{"compound": "Mo11CrLa12N36", "space_group": "P1, no. 1", "method": "HSE", "calculated band gap [eV]": 2.83}